According to LDA, YAl(BO3)2 [R-3] has a net magnetization of 0.00 Bohr magnetons per atom.

At the r2SCAN level, CsCu₄Se₃ [#123] shows a net magnetization of 0.00 Bohr magnetons per atom.